DFT results

crystal, case, functional, remark, "ΔE_seg, most stable site, referenced to the like site in bulk NiAl (negative for binding) [eV]"
copper on the Ni sublattice at the Σ3 (111)[1-10] symmetric tilt grain boundary in NiAl with the CsCl structure, areal solute density 1.76 atoms/nm², r2SCAN, not checked against measurements, -0.21